DFT results

Within GGA-PBEsol, tetragonal O6ScSr2Ta [P4/mmm] is found to have an a-axis lattice constant of 4.027 Å, a unit cell dimension c of 8.135 Å, a density of 6.256 g/cm3, an average nearest-neighbor distance ⟨dNN⟩ of 2.128 Å and a mean Ta–neighbor distance (6 nearest neighbors) of 1.991 Å.